Computed values

## ZrCuGe2 in P4/nmm
r2SCAN meta-GGA results
electrical resistivity of a square nanowire 8 nm wide at 300 K (r2SCAN, with any SOC correction): 35.7 micro-ohm cm
τ_Drude(300 K): 9.61 fs
phonon-limited resistivity at 77 K from the Ziman formula (r2SCAN, including any spin-orbit correction): 3.25 micro-ohm cm
ħω_p (r²SCAN): 4.62 eV
d ln ρe-ph/dT at T = 300 K (r2SCAN, SOC-corrected where applicable): 0.368 % per K
resistivity anisotropy ρ_max/ρ_min (r2SCAN, with any spin-orbit correction): 2.06

## PbBi6O12(21-31) surface in R-3
r2SCAN meta-GGA results
ionization potential (IP): 5.4 eV

## orthorhombic Cu8SiS6(010) surface
r2SCAN meta-GGA results
ionization potential (IP): 5.4 eV

## HgGaSbTe in R3m
r2SCAN meta-GGA results
density ρ: 6.76 g/cm3
decomposition energy ΔEd (compound minus competing phases): 12 meV/atom
atomization energy per atom: 2.24 eV per atom
N(EF): 0.00 per eV per atom

## ZrNbSn in I4/mmm
r2SCAN meta-GGA results
modulus of rigidity: 47 GPa
Young's modulus (Y): 125 GPa

## Nb4SiC2 in Cmcm
r2SCAN with the coupling to phonons results
r2SCAN electronic specific heat coefficient γ, including any spin-orbit correction: 8.33 mJ/(mol K²)

## CoAl2O4 in Fd-3m
r2SCAN meta-GGA results
ΔE (1st peak − 1st inflection point): 7.1 eV

## LuBi2O4Br in P4/mmm
the Bethe-Salpeter equation for an X-ray absorption spectrum (on r2SCAN's bands) results
σ_abs at the first O K-edge XAS peak (BSE): 2.07 Mb

## Ti2GaSb3 in P-4m2
r2SCAN meta-GGA results
ΔEf: -0.4 eV per atom

## NaSbI4 in P2/c, temperature: 300
r2SCAN+rVV10 results
max. principal κL (300 K, BTE, r2SCAN): 0.85 W/m·K
r2SCAN-BTE orientationally averaged lattice thermal conductivity at 300 K in the isotopically pure limit: 0.60 W/m·K
τ_4ph⁻¹/τ_tot⁻¹ for heat-carrying modes (r2SCAN-BTE, T = 300 K): 11.8 %
phonon mean free path at 50% cumulative lattice thermal conductivity at 300 K (BTE, r2SCAN): 11.4 nm
a-axis lattice thermal conductivity at 300 K (r2SCAN, phonon BTE): 0.36 W/m·K
κL along b at 300 K (r2SCAN, phonon BTE): 0.61 W/m·K

## Cu2CdSiTe2Se2 in Fmm2
AMSET without the carriers' screening of phonons (r2SCAN's bands fitted to HSE06's, with spin-orbit coupling) results
AMSET-calculated mobility at 600 K for an electron concentration of 10¹⁹ cm⁻³: 130 cm²/Vs

## CaBi2Se4(100) surface in Pnma
r2SCAN meta-GGA results
ionization potential (IP): 5.2 eV